SnCO4 (I-4), +1.2% biaxial strain in the (001) plane by DFT (PBE) => unit-cell parameter a 4.900 Å, lattice parameter c 6.599 Å, mass per unit volume 4.081 g cm⁻³, average nearest-neighbour interatomic distance 1.504 Å, shortest Sn–neighbor distance in the first coordination shell 2.001 Å, maximum first-shell bond length around tin 2.001 Å
Zr3GeO8 (Pmmm, orthorhombic), +3% uniaxial strain along [010] by r2SCAN meta-GGA => unit-cell parameter a 3.139 Å, b lattice parameter 6.916 Å, lattice parameter c 6.823 Å, mass per unit volume 5.318 g cm⁻³, average nearest-neighbour interatomic distance 2.040 Å, shortest Zr–neighbor distance in the first coordination shell 2.063 Å
wurtzite CdSe, -1.5% uniaxial strain along [11-20] by DFT-LDA => unit-cell parameter a 4.267 Å, lattice parameter c 6.985 Å, mass per unit volume 5.837 g cm⁻³, average nearest-neighbour interatomic distance 2.603 Å, shortest Se–neighbor distance in the first coordination shell 2.603 Å, maximum first-shell bond length around selenium 2.610 Å; vs experiment: unstrained CdSe (P63mc): density 5.66 g/cm³; unstrained CdSe (wurtzite, P63mc): a = 4.3, c = 7.002 Å
NbTaTiN3 (C2, monoclinic) by r2SCAN meta-GGA => unit-cell parameter a 5.310 Å, b lattice parameter 9.345 Å, lattice parameter c 3.058 Å, mass per unit volume 9.732 g cm⁻³, average nearest-neighbour interatomic distance 2.139 Å
Ni15Mn2Sm2 (R-3m, rhombohedral) by DFT (PBE) => unit-cell parameter a 8.341 Å, lattice parameter c 12.22 Å
RuCo2Si6 (P-3m1), +3% uniaxial strain along [0001] by DFT (PBEsol) => unit-cell parameter a 3.728 Å, lattice parameter c 9.944 Å, mass per unit volume 5.374 g cm⁻³, average nearest-neighbour interatomic distance 2.300 Å, shortest Ru–neighbor distance in the first coordination shell 2.433 Å, maximum first-shell bond length around ruthenium 2.565 Å
Zn2MgO3 (P3m1, trigonal) by DFT (PBEsol) => unit-cell parameter a 3.254 Å, lattice parameter c 15.52 Å, mass per unit volume 4.737 g cm⁻³, average nearest-neighbour interatomic distance 1.973 Å, shortest O–neighbor distance in the first coordination shell 1.961 Å, maximum first-shell bond length around oxygen 1.989 Å
TaYO4 (P-4m2, tetragonal) by DFT (PBEsol) => unit-cell parameter a 3.556 Å, lattice parameter c 5.335 Å, mass per unit volume 8.217 g cm⁻³, average nearest-neighbour interatomic distance 2.097 Å; vs experiment: TaYO4 (phase not stated): density 7.5 g/cm³ (Nb-activated phosphor)
MoFePAs (P3m1, trigonal) by DFT (PBEsol) => unit-cell parameter a 3.296 Å, lattice parameter c 5.813 Å, mass per unit volume 7.825 g cm⁻³, average nearest-neighbour interatomic distance 2.319 Å
ordered GaSe0.5S0.5 (P3m1, trigonal), at 4.5 GPa by PBE+D3(BJ) => unit-cell parameter a 3.601 Å, lattice parameter c 14.75 Å, mass per unit volume 5.024 g cm⁻³, average nearest-neighbour interatomic distance 2.369 Å, ⟨d⟩ from the Ga site to its 4 NNs 2.380 Å
Al4In4As7Sb (Pm, monoclinic), -0.5% biaxial strain in the (001) plane by DFT (PBE) => unit-cell parameter a 8.462 Å, b lattice parameter 4.236 Å, lattice parameter c 12.06 Å, mass per unit volume 4.660 g cm⁻³, average nearest-neighbour interatomic distance 2.543 Å, shortest In–neighbor distance in the first coordination shell 2.640 Å
AlScLa2O6 (P4/mmm, tetragonal) by DFT (PBEsol) => unit-cell parameter a 5.482 Å, lattice parameter c 3.942 Å, mass per unit volume 6.248 g cm⁻³, average nearest-neighbour interatomic distance 2.065 Å